## Fe on In's site with added H near the interface of amorphous HfO2 on amorphous In2O3, 3.0 Å into the amorphous In2O3 from interface 1
TASK results
remark: one site in one model; a metastable level in HSE06; the glass itself may hold the carrier; includes a wider rearrangement of the stack; involves a charge at which the stack's own anions bond to each other; not checked against measurements
thermodynamic transition level ε(+3/+2) relative to the valence band maximum of amorphous In₂O₃: 0.75 eV